Calculated properties

Within r2SCAN+rVV10, CsGdHgSe3 (space group Cmcm) is found to have a Gd quadrupolar coupling magnitude of 220 MHz and a highest zero-field quadrupole resonance frequency of the Gd nuclei of 111 MHz.

FeRaIO6 (space group P312) was studied in r²SCAN, where its average Ra Bader charge equals 1.75 e, its average Fe Bader charge equals 1.88 e, its average I Bader charge equals 3.61 e and its average O Bader charge equals -1.21 e.

BiAg5Se4 (space group C2/m) was studied in r²SCAN, where its normalized first moment of the occupied Se 4p projected density of states about the VBM equals -3.07 eV.

Within r2SCAN+U+rVV10, WLiCl6 (space group P1) is found to have an elastic stiffness C11 of 24.6 GPa, an elastic stiffness C12 of 10.0 GPa, an elastic stiffness C13 of 9.6 GPa, an elastic stiffness C22 of 25.7 GPa, an elastic stiffness C23 of 9.6 GPa and an elastic stiffness C33 of 26.1 GPa.

C17H12BrF5N2 (space group P1) was studied in r2SCAN+rVV10, where its electron effective mass equals 7.20 m₀.

Within HSE06, NbTi3Cu3O12 (space group R-3) is found to have a theoretical Eg of 0.76 eV.

Ga2Ag5Mg4 (space group P2/m) was studied in r²SCAN, where its E_f equals -0.12 eV atom⁻¹.

Within r²SCAN, MgRh2Ga (space group Fm-3m) is found to have a L* of 76, a colour parameter a* of -1, a b* coordinate in CIELAB colour space of 3 and a CIELAB chroma C* of 3.

LiAlC2N4 (space group Pbcn) was studied in r2SCAN shifted to the HSE06 gap, where its refractive index along the a axis at 589 nm equals 2.45, its real part of the refractive index for E ∥ b at 589 nm equals 1.69 and its index of refraction along c at a wavelength of 589 nm equals 1.68.

Within HSE06, BaIrP2O8 (space group C2/m) is found to have a theoretical direct gap Eg^dir of 1.64 eV.

SrPdCuZn2 (space group Imm2) was studied in r²SCAN, where its ε1 at 633 nm equals -14 and its optical dielectric constant (imaginary part, 633 nm) equals 12.

Within r2SCAN+SOC, OsNa2K2O6 (space group C2/m) is found to have a spin splitting of the valence band of 0.00 meV, a spin-splitting parameter α of the valence band of 0.00 eV Å, a CB spin splitting of 0.00 meV and a spin-splitting coefficient αCB of 0.00 eV Å.

Within r²SCAN, VHf6As2 (space group P-62m) is found to have an ε1 at 633 nm of -0.36 and an optical dielectric constant (imaginary part, 633 nm) of 21.

Within r²SCAN, Zn3Mo (space group Pm-3m) is found to have an occupation n_4d per Mo atom of 6.3, an occupied Mo 4d band centre relative to EF of -2.19 eV, an occupation n_3d per Zn atom of 10 and an occupied Zn 3d band centre relative to EF of -7.61 eV.

SnAu2BaTe4 (space group I222) was studied in r2SCAN+SOC, where its spin splitting of the valence band equals 23 meV, its spin-splitting parameter α of the valence band equals 0.54 eV Å, its CB spin splitting equals 7 meV and its spin-splitting coefficient αCB equals 0.36 eV Å.

Rb2LiPuI5 (space group Cmc21) was studied in r2SCAN+U, where its occupation n_4p per Rb atom equals 6.0, its normalized first moment of the occupied Rb 4p projected density of states about the VBM equals -12.76 eV, its occupation n_6d per Pu atom equals 1.4, its occupation n_5f per Pu atom equals 6.0, its normalized first moment of the occupied Pu 5f projected density of states about the VBM equals -0.41 eV and its occupation n_5p per I atom equals 5.5.

Within r²SCAN, Mn4GeSiC2 (space group P-6m2) is found to have an occupation n_3d per Mn atom of 5.7, an occupied Mn 3d band centre relative to EF of -2.97 eV, an occupation n_4s per Ge atom of 1.5, an occupied Ge 4s band centre relative to EF of -9.46 eV, an occupation n_4p per Ge atom of 2.9 and an occupied Ge 4p band centre relative to EF of -4.46 eV.

Within r2SCAN+rVV10 shifted to the HSE06 gap, C13H11NO3S (space group P-1) is found to have a RI (long-wavelength limit) of 1.79, a high-frequency dielectric constant of 3.22, a refractive index at 589 nm of 1.84, a birefringence in the long-wavelength limit of 0.217, a birefringence at 589 nm of 0.241 and an Abbe no. of 23.

Ni7Th2 (space group R-3m) was studied in r²SCAN (remark: metallic, and in good metals electrons carry most of the heat), where its B/G ratio equals 2.71, its longitudinal sound velocity vL equals 4.59 km/s, its shear wave velocity equals 2.28 km/s, its average sound velocity equals 2.56 km/s, its characteristic Debye temperature Θ equals 313 K and its theoretical minimum κL equals 0.86 W m⁻¹ K⁻¹.

V3Zr2Si (space group P63/mmc) was studied in r²SCAN, where its saturation magnetisation μ_0M_s equals 0.13 T and its spin polarization of the density of states at the Fermi level equals 25 %.

GaSm3C (space group Pm-3m) was studied in r²SCAN, where its volume equals 24.7 A^3/atom.

Within r²SCAN, In3Y10As3 (space group P-62m) is found to have a Bader volume averaged over Y sites of 19.6 Å³, a Bader volume averaged over In sites of 40.0 Å³ and a Bader volume averaged over As sites of 35.4 Å³.

Within r2SCAN+rVV10, BiLa2S (space group R-3m) is found to have an E_f of -1.82 eV atom⁻¹.

Ga2NiSr (space group Cmcm) was studied in r²SCAN, where its ε″ (interband, 0.5 eV) equals 56, its ε″ (interband, 0.75 eV) equals 49, its ε″ (interband, 1 eV) equals 29, its ε″ (interband, 1.25 eV) equals 23, its ε″ (interband, 1.5 eV) equals 15 and its ε″ (interband, 2 eV) equals 8.7.